Relaxed structures from a DFT study of Pd on Si's site at the Frank partial of interstitial type in Si (Fd-3m)

They can include metastable forms and reference structures, such as a clean host or a free molecule. Learned potentials proposed many of the starting structures, and made any amorphous part.

The defect in the dipole's cell (PdSi623), relaxed in r2SCAN:
624
Lattice="20.0514 -20.3168 -0.0005 20.2121 20.3168 -0.0013 0 0 15.3992" pbc="T T T"
Si 25.352 -12.402 0.015
Si 25.366 -10.061 0.047
Si 18.645 -9.762 0.019
Si 14.117 -9.16 0.008
Si 20.893 -9.016 0.035
Si 14.138 -6.768 0.044
Si 25.569 6.79 0.045
Si 18.797 9.02 0.035
Si 25.582 9.185 0.005
Si 21.045 9.772 0.017
Si 14.327 12.4 0.015
Si 27.651 -9.541 0.084
Si 27.648 -7.165 0.09
Si 20.919 -6.667 0.069
Si 29.918 -6.62 0.071
Si 23.196 -5.986 0.083
Si 16.374 -5.896 0.065
Si 29.928 -4.247 0.094
Si 23.238 -3.613 0.116
Si 16.391 -3.516 0.113
Si 25.521 -2.927 0.136
Si 11.803 -2.81 0.12
Si 18.672 -2.737 0.12
Si 21.052 2.749 0.122
Si 27.903 2.778 0.12
Si 23.332 3.528 0.115
Si 16.458 3.603 0.133
Si 23.337 5.911 0.064
Si 16.498 5.979 0.092
Si 9.777 6.556 0.123
Si 18.777 6.669 0.073
Si 12.042 7.137 0.108
Si 12.036 9.518 0.086
Si 14.319 10.055 0.05
Si 25.498 -0.513 0.244
Si 18.731 -0.365 0.185
Si 21.014 0.377 0.185
Si 14.17 2.893 0.161
Si 9.758 4.16 0.172
Si 14.182 0.472 0.275
Si 11.918 -0.295 0.425
Si 27.751 0.192 0.364
Si 8.292 -1.336 1.474
Si 6.004 -1.134 1.603
Si 31.246 1.325 1.562
Si 33.621 -1.107 1.74
Si 5.947 1.127 1.659
Si 33.56 1.151 1.666
Si 3.836 1.955 1.747
Si 37.793 1.98 1.75
Si 22.069 18.351 1.741
Si 19.729 -19.146 1.763
Si 17.552 -15.995 1.85
Si 6.382 -4.761 1.844
Si 8.502 -3.63 1.843
Si 35.755 -1.932 1.785
Si 22.121 16.01 1.84
Si 19.92 19.16 1.765
Si 24.114 -16.062 1.873
Si 19.748 -15.205 1.864
Si 26.439 -13.255 1.94
Si 13.074 -13.204 1.879
Si 19.749 -12.874 1.902
Si 15.259 -12.229 1.897
Si 21.984 -12.149 1.92
Si 15.273 -9.871 1.93
Si 10.81 -9.565 1.897
Si 17.503 -9.016 1.948
Si 10.857 -7.187 1.891
Si 33.312 -4.728 1.891
Si 35.604 -4.241 1.87
Si 28.909 -3.149 1.937
Si 31.164 3.651 1.855
Si 6.359 4.737 1.898
Si 33.29 4.785 1.855
Si 28.844 7.226 1.894
Si 22.196 9.032 1.944
Si 28.887 9.603 1.895
Si 24.423 9.893 1.926
Si 17.699 12.155 1.917
Si 24.429 12.251 1.889
Si 19.933 12.885 1.898
Si 26.611 13.23 1.87
Si 13.238 13.26 1.938
Si 19.927 15.217 1.858
Si 28.737 -10.448 2.016
Si 22.007 -9.815 1.956
Si 24.281 -9.193 1.975
Si 30.989 -7.5 2.012
Si 24.306 -6.833 2.002
Si 17.524 -6.654 1.986
Si 26.584 -6.23 2.016
Si 12.981 -6.027 1.972
Si 19.788 -5.88 2
Si 26.656 -3.832 2.028
Si 12.972 -3.591 2.035
Si 19.828 -3.516 2.039
Si 15.235 -2.734 2.045
Si 24.502 2.743 2.042
Si 19.895 3.528 2.041
Si 26.763 3.604 2.036
Si 19.922 5.893 2.001
Si 26.732 6.047 1.97
Si 13.109 6.204 2.038
Si 22.184 6.669 1.983
Si 15.389 6.826 2.014
Si 8.693 7.49 2.033
Si 15.407 9.19 1.978
Si 17.682 9.819 1.956
Si 10.952 10.437 2.014
Si 22.121 -2.788 2.051
Si 22.17 -0.412 2.117
Si 17.586 0.422 2.116
Si 17.605 2.798 2.06
Si 10.793 3.154 2.132
Si 13.073 3.797 2.076
Si 15.316 -0.339 2.171
Si 24.455 0.343 2.164
Pd 28.898 -0.765 2.306
Si 10.877 0.717 2.426
Si 8.822 -0.067 3.337
Si 5.023 -1.923 3.55
Si 30.701 0.202 3.535
Si 7.147 1.596 3.579
Si 34.623 1.946 3.573
Si 20.745 -18.342 3.691
Si 32.396 -1.552 3.664
Si 2.866 -1.157 3.655
Si 36.812 -1.138 3.681
Si 2.832 1.156 3.671
Si 36.78 1.175 3.661
Si 18.901 18.356 3.691
Si 20.825 -16.001 3.783
Si 23.043 -15.264 3.801
Si 16.458 -15.224 3.779
Si 23.076 -12.951 3.841
Si 16.429 -12.901 3.817
Si 18.643 -12.095 3.831
Si 11.959 -10.216 3.825
Si 9.708 -6.533 3.807
Si 5.176 -4.211 3.759
Si 9.727 -4.144 3.791
Si 32.22 -3.861 3.808
Si 7.443 3.88 3.82
Si 29.989 4.221 3.814
Si 34.499 4.238 3.77
Si 29.996 6.597 3.817
Si 32.13 7.741 3.809
Si 27.741 10.259 3.821
Si 21.047 12.113 3.826
Si 27.783 12.623 3.799
Si 23.259 12.924 3.809
Si 16.606 12.96 3.837
Si 23.22 15.245 3.769
Si 16.63 15.275 3.795
Si 18.847 16.013 3.777
Si 25.356 -12.396 3.866
Si 25.372 -10.053 3.899
Si 18.653 -9.753 3.869
Si 27.657 -9.528 3.938
Si 14.12 -9.155 3.858
Si 20.903 -9.004 3.884
Si 27.649 -7.147 3.944
Si 14.139 -6.765 3.894
Si 20.937 -6.65 3.919
Si 29.901 -6.538 3.938
Si 23.221 -5.961 3.931
Si 16.375 -5.894 3.914
Si 29.901 -4.122 3.924
Si 23.338 5.911 3.91
Si 16.498 5.979 3.941
Si 18.777 6.669 3.922
Si 25.57 6.792 3.89
Si 18.798 9.021 3.884
Si 25.582 9.186 3.852
Si 12.035 9.521 3.937
Si 21.046 9.772 3.865
Si 14.318 10.056 3.9
Si 14.327 12.401 3.862
Si 23.291 -3.58 3.961
Si 16.393 -3.515 3.962
Si 25.598 -2.884 3.962
Si 11.802 -2.81 3.97
Si 18.674 -2.736 3.967
Si 25.749 -0.461 4.036
Si 18.734 -0.365 4.031
Si 21.018 0.377 4.026
Si 21.056 2.75 3.967
Si 14.17 2.893 4.01
Si 27.942 2.905 4.005
Si 23.336 3.529 3.955
Si 16.458 3.603 3.981
Si 9.757 4.161 4.022
Si 9.776 6.557 3.973
Si 12.041 7.139 3.959
Si 14.181 0.472 4.123
Si 28.102 0.427 4.23
Si 11.917 -0.295 4.275
Si 8.29 -1.335 5.325
Si 31.437 1.428 5.431
Si 6.001 -1.134 5.453
Si 33.694 -1.103 5.545
Si 5.944 1.127 5.509
Si 33.706 1.16 5.504
Si 19.729 -19.145 5.611
Si 35.808 -1.944 5.6
Si 3.833 1.956 5.597
Si 37.793 1.983 5.597
Si 22.069 18.352 5.589
Si 19.919 19.161 5.61
Si 24.113 -16.062 5.723
Si 17.554 -15.991 5.698
Si 19.75 -15.202 5.712
Si 13.09 -13.183 5.733
Si 15.271 -12.217 5.748
Si 10.811 -9.562 5.749
Si 10.857 -7.185 5.742
Si 6.382 -4.761 5.694
Si 33.311 -4.725 5.737
Si 35.609 -4.245 5.716
Si 8.502 -3.63 5.692
Si 31.202 3.717 5.728
Si 6.359 4.738 5.748
Si 33.323 4.812 5.714
Si 28.886 9.611 5.75
Si 24.428 12.251 5.738
Si 19.934 12.885 5.746
Si 26.611 13.231 5.719
Si 19.927 15.216 5.705
Si 22.122 16.01 5.688
Si 26.441 -13.254 5.79
Si 19.753 -12.87 5.752
Si 21.988 -12.142 5.769
Si 15.279 -9.862 5.78
Si 22.014 -9.806 5.806
Si 24.29 -9.179 5.825
Si 17.508 -9.009 5.797
Si 17.53 -6.648 5.834
Si 12.981 -6.026 5.822
Si 19.794 -5.874 5.847
Si 19.922 5.893 5.849
Si 26.721 6.077 5.831
Si 22.184 6.669 5.831
Si 28.842 7.236 5.752
Si 22.196 9.032 5.793
Si 15.408 9.19 5.826
Si 17.683 9.819 5.805
Si 24.423 9.894 5.774
Si 17.699 12.155 5.765
Si 13.24 13.264 5.783
Si 28.739 -10.445 5.867
Si 30.988 -7.484 5.853
Si 24.317 -6.814 5.855
Si 26.598 -6.197 5.873
Si 26.649 -3.786 5.9
Si 12.972 -3.591 5.884
Si 19.839 -3.509 5.882
Si 28.92 -3.12 5.926
Si 22.136 -2.781 5.887
Si 15.236 -2.734 5.894
Si 22.214 -0.405 5.927
Si 24.523 0.35 5.943
Si 17.607 2.798 5.907
Si 24.501 2.753 5.884
Si 19.896 3.529 5.887
Si 26.738 3.652 5.899
Si 13.073 3.797 5.925
Si 13.109 6.204 5.886
Si 15.389 6.825 5.863
Si 8.694 7.493 5.883
Si 10.95 10.448 5.859
Si 15.316 -0.34 6.019
Si 17.586 0.422 5.961
Si 10.792 3.153 5.982
Si 28.854 -0.673 6.298
Si 10.875 0.716 6.276
Si 8.819 -0.067 7.188
Si 30.883 0.102 7.25
Si 5.02 -1.922 7.4
Si 7.143 1.596 7.43
Si 34.665 1.953 7.448
Si 20.741 -18.342 7.543
Si 32.54 -1.573 7.488
Si 2.862 -1.157 7.506
Si 36.815 -1.141 7.528
Si 2.829 1.156 7.521
Si 36.811 1.174 7.525
Si 18.904 18.355 7.538
Si 20.825 -16 7.633
Si 16.47 -15.22 7.633
Si 5.176 -4.211 7.609
Si 9.726 -4.143 7.641
Si 34.516 4.244 7.629
Si 23.22 15.245 7.619
Si 16.633 15.274 7.645
Si 18.85 16.013 7.625
Si 23.043 -15.263 7.651
Si 16.434 -12.898 7.669
Si 23.077 -12.95 7.691
Si 25.357 -12.393 7.715
Si 18.646 -12.094 7.682
Si 11.957 -10.22 7.676
Si 25.374 -10.049 7.748
Si 18.653 -9.753 7.719
Si 14.12 -9.157 7.708
Si 20.902 -9.006 7.734
Si 14.139 -6.765 7.743
Si 9.707 -6.532 7.657
Si 32.247 -3.865 7.666
Si 7.442 3.88 7.67
Si 29.966 4.198 7.666
Si 29.987 6.583 7.67
Si 25.561 6.808 7.749
Si 32.126 7.735 7.66
Si 18.799 9.02 7.733
Si 25.577 9.196 7.708
Si 21.047 9.771 7.715
Si 14.319 10.056 7.748
Si 27.738 10.264 7.675
Si 21.047 12.113 7.675
Si 14.328 12.401 7.709
Si 27.782 12.627 7.651
Si 23.259 12.923 7.66
Si 16.608 12.96 7.686
Si 27.658 -9.521 7.787
Si 27.656 -7.138 7.795
Si 20.93 -6.654 7.769
Si 29.918 -6.55 7.796
Si 23.21 -5.967 7.783
Si 16.376 -5.894 7.763
Si 29.935 -4.149 7.825
Si 23.261 -3.59 7.817
Si 16.395 -3.514 7.809
Si 25.548 -2.882 7.835
Si 11.802 -2.81 7.819
Si 18.678 -2.735 7.811
Si 21.037 0.377 7.85
Si 21.054 2.75 7.814
Si 27.902 2.849 7.827
Si 23.331 3.528 7.802
Si 16.459 3.602 7.829
Si 23.335 5.913 7.76
Si 16.499 5.978 7.79
Si 9.777 6.557 7.823
Si 18.778 6.668 7.77
Si 12.04 7.14 7.806
Si 12.035 9.524 7.782
Si 18.747 -0.364 7.866
Si 14.171 2.891 7.858
Si 9.757 4.16 7.872
Si 25.549 -0.457 7.953
Si 14.182 0.472 7.971
Si 11.918 -0.296 8.124
Si 27.796 0.327 8.127
Si 8.286 -1.336 9.175
Si 31.391 1.368 9.228
Si 5.996 -1.134 9.305
Si 33.676 1.159 9.345
Si 33.735 -1.103 9.415
Si 5.94 1.127 9.361
Si 3.827 1.954 9.45
Si 22.065 18.351 9.441
Si 19.736 -19.146 9.471
Si 6.38 -4.759 9.545
Si 8.501 -3.629 9.543
Si 35.839 -1.944 9.465
Si 37.804 1.982 9.464
Si 22.122 16.01 9.538
Si 19.915 19.159 9.465
Si 24.112 -16.063 9.573
Si 17.558 -15.992 9.552
Si 19.753 -15.203 9.564
Si 26.44 -13.255 9.639
Si 13.083 -13.197 9.581
Si 19.753 -12.871 9.603
Si 15.266 -12.224 9.597
Si 21.988 -12.144 9.619
Si 15.275 -9.868 9.63
Si 10.809 -9.563 9.599
Si 17.504 -9.014 9.647
Si 10.857 -7.186 9.592
Si 33.326 -4.732 9.591
Si 35.62 -4.245 9.57
Si 31.192 3.668 9.561
Si 6.358 4.737 9.597
Si 33.31 4.795 9.56
Si 28.837 7.231 9.602
Si 22.195 9.032 9.644
Si 28.885 9.608 9.599
Si 24.42 9.897 9.63
Si 17.7 12.154 9.614
Si 24.426 12.254 9.592
Si 19.934 12.885 9.596
Si 26.609 13.233 9.571
Si 13.249 13.258 9.635
Si 19.928 15.217 9.556
Si 28.739 -10.445 9.715
Si 22.011 -9.809 9.656
Si 24.287 -9.183 9.675
Si 30.998 -7.497 9.707
Si 24.311 -6.82 9.705
Si 17.523 -6.653 9.684
Si 26.591 -6.204 9.723
Si 12.981 -6.026 9.671
Si 19.786 -5.88 9.697
Si 12.973 -3.591 9.733
Si 19.823 -3.516 9.735
Si 22.111 -2.788 9.745
Si 15.237 -2.734 9.741
Si 24.477 2.752 9.741
Si 19.894 3.527 9.736
Si 26.731 3.624 9.737
Si 19.921 5.892 9.699
Si 26.719 6.061 9.674
Si 13.111 6.201 9.732
Si 22.183 6.668 9.682
Si 15.39 6.824 9.711
Si 8.693 7.492 9.732
Si 15.409 9.188 9.674
Si 17.684 9.818 9.654
Si 10.954 10.44 9.709
Si 26.629 -3.795 9.751
Si 28.906 -3.15 9.792
Si 22.138 -0.41 9.802
Si 17.594 0.421 9.803
Si 24.399 0.354 9.843
Si 17.606 2.798 9.756
Si 10.794 3.152 9.831
Si 13.074 3.795 9.773
Si 15.321 -0.34 9.864
Si 28.826 -0.71 10.105
Si 10.878 0.715 10.125
Si 8.822 -0.067 11.036
Si 30.85 0.083 11.078
Si 5.014 -1.921 11.253
Si 32.521 -1.582 11.324
Si 7.146 1.596 11.277
Si 34.631 1.944 11.3
Si 20.739 -18.345 11.405
Si 2.855 -1.158 11.361
Si 36.822 -1.14 11.396
Si 2.827 1.155 11.378
Si 36.786 1.173 11.377
Si 18.909 18.356 11.401
Si 20.824 -16.002 11.486
Si 23.042 -15.266 11.501
Si 16.462 -15.226 11.482
Si 23.075 -12.952 11.541
Si 16.429 -12.904 11.518
Si 18.642 -12.098 11.531
Si 11.955 -10.224 11.524
Si 9.708 -6.532 11.507
Si 5.174 -4.21 11.461
Si 9.727 -4.143 11.49
Si 32.245 -3.876 11.511
Si 7.443 3.88 11.518
Si 29.965 4.177 11.503
Si 34.506 4.237 11.478
Si 29.987 6.568 11.513
Si 32.122 7.729 11.507
Si 27.738 10.261 11.524
Si 21.045 12.113 11.527
Si 27.782 12.625 11.5
Si 23.257 12.926 11.512
Si 16.611 12.957 11.537
Si 23.218 15.248 11.471
Si 16.638 15.272 11.497
Si 18.852 16.013 11.478
Si 25.355 -12.397 11.565
Si 25.371 -10.055 11.597
Si 18.649 -9.758 11.568
Si 27.656 -9.529 11.635
Si 14.117 -9.16 11.558
Si 20.897 -9.011 11.584
Si 27.652 -7.148 11.643
Si 14.136 -6.768 11.593
Si 20.924 -6.66 11.618
Si 29.917 -6.571 11.644
Si 23.202 -5.975 11.633
Si 16.372 -5.897 11.613
Si 23.332 5.913 11.614
Si 16.499 5.978 11.641
Si 18.778 6.668 11.622
Si 25.564 6.792 11.597
Si 18.797 9.02 11.584
Si 25.58 9.187 11.557
Si 12.04 9.51 11.627
Si 21.045 9.771 11.566
Si 14.322 10.051 11.597
Si 14.334 12.395 11.56
Si 29.934 -4.175 11.675
Si 23.247 -3.599 11.667
Si 16.388 -3.517 11.661
Si 25.532 -2.894 11.685
Si 11.804 -2.81 11.669
Si 18.667 -2.738 11.664
Si 18.719 -0.366 11.729
Si 20.995 0.377 11.721
Si 21.043 2.75 11.669
Si 27.897 2.831 11.668
Si 14.172 2.893 11.708
Si 23.321 3.531 11.659
Si 16.46 3.602 11.68
Si 9.757 4.159 11.72
Si 9.777 6.554 11.671
Si 12.043 7.132 11.653
Si 25.522 -0.47 11.794
Si 14.187 0.472 11.82
Si 27.773 0.309 11.933
Si 11.922 -0.295 11.972
Si 8.29 -1.336 13.023
Si 31.341 1.35 13.081
Si 6.001 -1.134 13.152
Si 5.947 1.127 13.21
Si 33.633 1.151 13.198
Si 19.715 -19.146 13.326
Si 35.808 -1.942 13.319
Si 33.694 -1.111 13.27
Si 3.836 1.954 13.298
Si 37.774 1.977 13.321
Si 22.06 18.353 13.3
Si 19.907 19.159 13.329
Si 24.113 -16.063 13.423
Si 17.55 -15.997 13.403
Si 19.747 -15.206 13.414
Si 13.078 -13.201 13.429
Si 15.261 -12.228 13.446
Si 10.809 -9.567 13.447
Si 10.857 -7.188 13.441
Si 6.381 -4.76 13.394
Si 33.326 -4.739 13.438
Si 35.617 -4.247 13.418
Si 8.502 -3.63 13.392
Si 31.182 3.656 13.407
Si 6.358 4.735 13.447
Si 33.299 4.789 13.408
Si 28.839 7.221 13.446
Si 28.886 9.601 13.446
Si 24.427 12.252 13.44
Si 19.933 12.885 13.449
Si 26.61 13.232 13.42
Si 19.927 15.217 13.409
Si 22.12 16.011 13.391
Si 26.439 -13.257 13.488
Si 19.748 -12.875 13.452
Si 21.983 -12.149 13.469
Si 15.273 -9.871 13.479
Si 22.006 -9.815 13.505
Si 24.281 -9.192 13.524
Si 17.501 -9.017 13.496
Si 31.003 -7.529 13.544
Si 17.52 -6.656 13.534
Si 12.98 -6.028 13.522
Si 19.782 -5.884 13.547
Si 26.724 6.046 13.525
Si 22.182 6.669 13.535
Si 22.195 9.032 13.495
Si 15.408 9.189 13.527
Si 17.683 9.819 13.506
Si 24.421 9.894 13.478
Si 17.699 12.155 13.468
Si 13.248 13.251 13.482
Si 28.739 -10.453 13.563
Si 24.303 -6.83 13.553
Si 26.583 -6.219 13.57
Si 26.62 -3.813 13.596
Si 12.972 -3.591 13.584
Si 19.816 -3.52 13.585
Si 28.9 -3.185 13.627
Si 22.103 -2.794 13.596
Si 15.235 -2.735 13.595
Si 24.476 2.743 13.591
Si 17.604 2.798 13.61
Si 19.894 3.528 13.592
Si 26.734 3.599 13.589
Si 13.074 3.796 13.624
Si 19.92 5.893 13.551
Si 13.11 6.203 13.585
Si 15.39 6.824 13.563
Si 8.692 7.487 13.58
Si 10.957 10.418 13.551
Si 22.13 -0.418 13.655
Si 15.315 -0.34 13.721
Si 24.395 0.345 13.689
Si 17.585 0.422 13.666
Si 10.794 3.153 13.681
Si 28.784 -0.75 13.911
Si 10.88 0.716 13.974
Si 8.824 -0.068 14.885
Si 30.782 0.059 14.94
Si 5.024 -1.923 15.1
Si 7.15 1.596 15.128
Si 20.746 -18.344 15.244
Si 32.473 -1.595 15.182
Si 2.867 -1.157 15.208
Si 2.833 1.155 15.222
Si 36.747 1.171 15.235
Si 34.579 1.932 15.165
Si 20.824 -16.002 15.334
Si 16.454 -15.23 15.331
Si 5.176 -4.211 15.31
Si 9.727 -4.144 15.34
Si 36.782 -1.143 15.257
Si 29.952 4.171 15.347
Si 34.496 4.23 15.326
Si 27.783 12.623 15.348
Si 23.22 15.246 15.32
Si 18.846 16.014 15.33
Si 18.88 18.358 15.259
Si 23.041 -15.267 15.351
Si 23.072 -12.954 15.391
Si 16.424 -12.908 15.368
Si 18.637 -12.102 15.381
Si 11.956 -10.224 15.373
Si 9.707 -6.533 15.356
Si 32.229 -3.895 15.352
Si 7.444 3.88 15.369
Si 29.988 6.565 15.36
Si 32.12 7.728 15.355
Si 27.74 10.259 15.371
Si 21.047 12.113 15.376
Si 23.259 12.924 15.36
Si 16.606 12.961 15.39
Si 16.632 15.276 15.35
